First-principles data

Task: estimate the the study of doping limits (r2SCAN, against HSE06's band edges) result for AgMgInS3 (Cc).
Answer: p-type doping limit above the VBM 0.78 eV, n-type doping limit below the CBM 0.37 eV and minimum of the electron and hole doping limits 0.37 eV

Task: estimate the r2SCAN meta-GGA result for Mg4Zr5 (P6_3mc).
Answer: ⟨γ⟩_Wulff 1.25 J/m^2, Wulff shape flatness 1, particle elongation (Gibbs–Wulff construction) 1.02, ECS sphericity 0.94 and formation energy ΔEf for a 5 nm crystallite 0.261 eV/atom

Task: estimate the r2SCAN+rVV10 result for Nb4SeS7 (P-3m1) (remark: the magnetic order is undecided).
Answer: maximum local moment m_max 0.42 μ_B, spontaneous magnetization 0.00 T, absolute spin polarisation at the Fermi level 0.00 % and min(E_non-FM) − EFM -2 meV per magnetic atom

Q: What does r2SCAN meta-GGA give for BaPa3N3Te (P4/nmm)?
A: The volume per atom is 23.6 Å^3/atom.

Task: estimate the r2SCAN meta-GGA result for CoAl4 (Cmmm).
Answer: ΔHf -0.23 eV/atom
In the lab, CoAl4 (phase not stated) shows a formation enthalpy of -38.5 kcal/mol (298 K).

Task: estimate the RPBE result for a (131)-oriented ErNiGe3 surface (Cmmm).
Answer: RPBE ΔE_ads(*H) -0.04 eV, CH3 adsorption energy (RPBE) 0.77 eV and H adsorption energy minus CH3 adsorption energy (RPBE) -0.81 eV

Task: estimate the r2SCAN meta-GGA result for the N(i) defect in Y2ScTiGe2 (Cm).
Answer: binding energy (BE) of one additional N atom 4.13 eV, V(host + one N atom) − V(host) 0.2 Å3 and total magnetic moment of the cell with one extra N atom relative to the pristine cell -1.13 μ_B

Task: estimate the r2SCAN meta-GGA result for Al3ReO6 (R-3).
Answer: volume per atom 9.1 Å^3/atom

Task: estimate the r2SCAN+rVV10 result for Mn3V2O10 (C2/m).
Answer: bulk modulus K 44 GPa

Task: estimate the r2SCAN meta-GGA result for a (001)-oriented Ca7PtTa16O48 surface (I4/mmm) (remark: may be polar).
Answer: surface energy 1.48 J/m^2

Task: estimate the r2SCAN meta-GGA result for NaBa3SiS3 (I-43m).
Answer: volume per atom 31.2 Å^3/atom

Q: What does HSEsol give for Lu15W8MoO48 (P1)?
A: The mass density is 9.82 g/cm³ and the energy above the convex hull of competing phases is 13 meV/atom.

Q: What does r2SCAN+rVV10 give for the (10-10) surface of Li3Ca3RhPd2 (P-62m)?
A: The surface energy is 0.68 J/m^2.

Q: What does HSE06 hybrid DFT give for K2TaNbO6 (Pm) (non-spin-polarized)?
A: The volume per atom is 12.8 Å^3/atom.

Q: What does r2SCAN meta-GGA give for TiFe40Zn7 (P-42m)?
A: The ΔHf is 0.01 eV/atom.

Q: What does r2SCAN meta-GGA give for Ta2V3O12 (Pbcn)?
A: The ΔHf is -2.77 eV/atom.